Simulation summary

Formula; Space group; Case; Theory; Result
TiAg2K2Se4; C222, No. 21; -; HSE06; mean atomic volume 28.6 Å³/atom
SnV7; I4/mmm, No. 139; -; PBEsol; "density of states within about 0.2 eV of the Fermi energy 1.304 states/eV per atom; G_VRH 57.67 GPa; VRH Young's modulus 156.7 GPa; elastic tensor component C11 258.8 GPa; elastic tensor component C12 142.9 GPa; elastic tensor component C13 146.8 GPa"
Ni9Pt2Ge; I4/mmm, No. 139; I4/mmm ordered phase, 67% dissimilar pairs; SevenNet-l3i5 (machine-learned potential); "transverse wave speed c_T in a polycrystalline solid 2.452 km/s; elastic Debye temperature θ_D 360.0 K"
Rh2V; I4/mmm, No. 139; with the lattice vectors of CrRh2; r2SCAN; elastic Debye temperature θ_D 453.5 K
Ag2PdSe; Cmcm, No. 63; -; r2SCAN; density of states within about 0.2 eV of the Fermi energy 0.123 states/eV per atom
Fe3Ta2Hf; P4/mmm, No. 123; -; MACE-MPA-0 (machine-learned potential); mean atomic volume 14.6 Å³/atom
AlCo2Nd2; Immm, No. 71; at a pressure of 10 GPa; PBEsol; calculated energy gap 0.00 eV
LaMnNP; P4/nmm; +3% biaxial strain in the (001) plane, other dimensions held; HSE06; magnetic moment per atom 0.47 μ_B/atom